First-principles data

formula & symmetry & case & method & remark & result & measured \\
\hline
HfAuCuIn & F-43m & - & HISS & - & electronic density of states near the Fermi level (within about 0.2 eV) 0.271 states/eV per atom; ⟨v$_{F}$⟩ 8.817 10⁵ m/s & - \\
BaCaFe & P2$_{1}$/m & - & DFT-PBEsol & - & mean atomic volume 33.7 Å^3/atom & - \\
La$_{4}$Y$_{2}$SnSiC$_{2}$ & I4/mmm & - & HISS & - & electronic density of states near the Fermi level (within about 0.4 eV) 0.414 states/eV per atom; G$_{VRH}$ 54.12 GPa; VRH-averaged elastic modulus E 131.1 GPa; ω$_{max}$(Γ) of the simulation cell 470.5 cm^-1; ν (Hill average) 0.211; polycrystalline P-wave velocity 5.075 km/s & - \\
HgInPSe & R3m & - & N12 & - & mean atomic volume 26.9 Å^3/atom & - \\
SrCa$_{2}$LaNi & P4/mmm & -1.5% isotropic strain within the (100) plane & DFT-r2SCAN & - & cell length c 5.249 Å; ρ 3.398 g cm⁻³; mean nearest-neighbour distance 2.996 Å; shortest Sr–X distance (X in the first shell) 3.897 Å; d$_{max}$ from Sr to its first coordination shell 4.125 Å; strain along the (100) plane normal 0.935 % & - \\
GeO2 & Pna21 & +0.5% uniaxial strain along [100] & DFT-r2SCAN & - & elastic strain energy 0.050 meV atom⁻¹; σ$_{uniaxial}$ (tensile > 0) 0.209 GPa & - \\
OsHBr$_{6}$ & C2/m & at a pressure of 8 GPa & rVV10 & - & mean atomic volume 21.2 Å^3/atom & - \\
HfSnO4 & Cmmm & +1% biaxial strain in the (001) plane, other dimensions held & DFT-PBEsol & - & elastic strain energy 3.035 meV atom⁻¹; average in-plane normal stress (+ tensile, − compressive) 4.141 GPa & - \\
KScPo$_{2}$ & P6$_{3}$/mmc & - & SCAN+rVV10 & - & formation energy -1.05 eV atom⁻¹ & - \\
Rb$_{2}$LiAlH$_{6}$ & P-3m1 & - & DFT-r2SCAN & - & mean atomic volume 14.5 Å^3/atom & - \\
ScZr4NbSi4 & P4/m & - & DFT-r2SCAN & - & electronic density of states near the Fermi level (within about 0.2 eV) 0.727 states/eV per atom & - \\
AgCu5 & P4/mmm & at 20 GPa & rev-vdW-DF2 & - & mean atomic volume 11.4 Å^3/atom & - \\
Cs$_{2}$Pd$_{3}$Se$_{4}$ & Fmmm & - & SevenNet-l3i5 (machine-learned potential) & - & formation energy -0.76 eV atom⁻¹ & - \\
HfIr$_{2}$ & Cmmm & - & DFT-HSE06 & - & lowest zone-centre optic mode frequency (negative when imaginary) 78.66 cm^-1 & - \\
cubic antiperovskite Mg$_{3}$NSb & - & at a pressure of 5 GPa & TM & - & mean atomic volume 15.4 Å^3/atom & - \\
CsHO & Cmc2$_{1}$ & -1.5% isotropic strain within the (001) plane & DFT-PBEsol & - & lowest zone-centre optic mode frequency (negative when imaginary) 62.03 cm^-1; average ε$_{∞}$ 3.146; long-wavelength index of refraction (isotropic average) 1.774 & - \\
Ti$_{2}$Mo$_{2}$Ru & I4/mmm & - & DFT-PBEsol & doubtful & ħω_p,c 3.612 eV; c-axis resistivity–mean free path product 24.41 10⁻¹⁶ Ω m² & - \\
YPd$_{2}$Al$_{3}$ & P6/mmm & - & DFT-r2SCAN & - & lowest zone-centre optic mode frequency (negative when imaginary) 129.1 cm^-1 & - \\
AuBO$_{2}$ & C2/c & - & HSE06+D3 & - & lowest zone-centre optic mode frequency (negative when imaginary) 89.45 cm^-1 & - \\
CrNbC$_{2}$ & Pmm2 & - & DFT-r2SCAN & - & mean atomic volume 9.9 Å^3/atom & - \\
KRb3Sr4As4 (potassium rubidium strontium arsenide) & I4mm, no. 107 & - & PET-OMat-S (machine-learned potential) & - & formation energy -0.78 eV atom⁻¹ & - \\
K2HgSnSe4 & I-42m & -1.5% biaxial strain in the (001) plane & r2SCANh & - & computed E$_{gap}$ 2.49 eV & unstrained K2HgSnSe4 (tetragonal): band gap = 2.01 eV \\
Ti$_{2}$MoCu & P4/mmm & - & PET-OMat-S (machine-learned potential) & without LO-TO splitting & highest phonon wavenumber at q = 0 (without LO–TO splitting) 283 cm^-1 & - \\
In$_{3}$AlAs$_{2}$Sb$_{2}$ & Pmm2 & - & PET-OMat-S+D3(BJ) (machine-learned potential) & - & lowest zone-centre optic mode frequency (negative when imaginary) 33.91 cm^-1 & - \\
CuSn5 & Cmmm & on the lattice of AgSn5 & DFT-r2SCAN & - & computed E$_{gap}$ 0.00 eV & - \\
YFe2Si2 & I4/mmm & - & DFT-PBEsol & - & electronic density of states near the Fermi level (within about 0.2 eV) 0.952 states/eV per atom & - \\
Ba$_{2}$SrLaO$_{4}$ & C2/m & - & DFT (LDA) & - & electronic density of states near the Fermi level (within about 0.4 eV) 0.234 states/eV per atom & - \\
Hf2V2N3 & Imm2 & - & DFT-PBEsol & without LO-TO splitting & highest phonon wavenumber at q = 0 (without LO–TO splitting) 669 cm^-1 & - \\
YCuGa$_{2}$Al$_{4}$ & P4/mmm & - & SCAN+rVV10 & - & electronic density of states near the Fermi level (within about 0.2 eV) 0.253 states/eV per atom & - \\
η-AuSn4 & Ccce & -1.6% biaxial strain in the (010) plane & r2SCAN-L & - & computed E$_{gap}$ 0.00 eV & - \\
Zn$_{3}$Se$_{2}$Te & P3m1 & - & PET-OMat-S (machine-learned potential) & - & B$_{0}$ 50 GPa & - \\
CaMgScWO$_{6}$ & Cm & - & r2SCAN+D3(BJ)-ATM & - & electronic density of states near the Fermi level (within about 0.4 eV) 0.424 states/eV per atom; ΔE$_{mix}$ vs. C2/m Ca$_{2}$ScWO$_{6}$ and C2/m Mg$_{2}$ScWO$_{6}$ 16.61 meV atom⁻¹ & - \\